Computed values

Task: estimate the DFT (r2SCAN) result for diamond (carbon).
Answer: lattice thermal conductivity in its best direction at 300 K by the Boltzmann equation in r2SCAN 2320.69 W/(m K) and rise in the lattice thermal conductivity in r2SCAN at 300 K with one isotope of each element 43.4 %

Q: What does DFT (r2SCAN) give for Be2SiO4 (beryllium silicate) (space group I-4) (temperature: 300)?
A: The lattice thermal conductivity in its best direction at 300 K by the Boltzmann equation in r2SCAN is 85.88 W/(m K), the mean lattice thermal conductivity with one isotope of each element at 300 K by the Boltzmann equation in r2SCAN is 84.37 W/(m K), the share of the heat-carrying phonons' scattering that is by four-phonon collisions at 300 K by the Boltzmann equation in r2SCAN is 1.7 %, the free path beyond which half of the heat is carried at 300 K by the Boltzmann equation in r2SCAN is 98.2 nm, the lattice thermal conductivity along a at 300 K by the Boltzmann equation in r2SCAN is 85.88 W/(m K) and the lattice thermal conductivity along b at 300 K by the Boltzmann equation in r2SCAN is 85.88 W/(m K).